Simulation summary

Within r²SCAN, orthorhombic cobalt monophosphide (011) (remark: on (011), next to Co) is found to have a ΔE‡_diss from H₂(g) (r²SCAN) of 0.46 eV, a transition-state energy E_TS for dissociative adsorption of H₂ (r²SCAN) of 0.46 eV and a DFT-r2SCAN energy of side-by-side H₂ dissociation products of 0.46 eV.
rhombohedral Ti₉Cd₂Tl₂Al₂C₅ (0001) in R3m, No. 160 was studied in r²SCAN (remark: on the first side of (0001), next to Tl), where its ΔE‡_diss from H₂(g) (r²SCAN) equals 1.58 eV, its transition-state energy E_TS for dissociative adsorption of H₂ (r²SCAN) equals 1.58 eV and its DFT-r2SCAN energy of side-by-side H₂ dissociation products equals 0.93 eV.
The (010) surface of Y3IrO in Cmcm was studied in r²SCAN (remark: on (010), with the saddle 0.09 eV below the gas), where its ΔE‡_diss from H₂(g) (r²SCAN) equals 0 eV.
Within r²SCAN, a (101)-oriented surface of tetragonal MoO₂ (molybdenum(IV) oxide) in I4₁/a, No. 88 (remark: on (101), next to Mo and O) is found to have a ΔE‡_diss from H₂(g) (r²SCAN) of 0.21 eV, a r²SCAN barrier height ΔE‡ for dissociating adsorbed H₂ of 0.51 eV, a transition-state energy E_TS for dissociative adsorption of H₂ (r²SCAN) of 0.21 eV and a DFT-r2SCAN energy of side-by-side H₂ dissociation products of -0.29 eV.